{"compound": "LaZnIn", "space_group": "P6₃mc", "method": "r2SCAN", "heat of formation [eV/atom]": -0.6}
{"compound": "Nb12As3P", "space_group": "Fm-3", "method": "PBEsol", "heat of formation [eV/atom]": -0.4}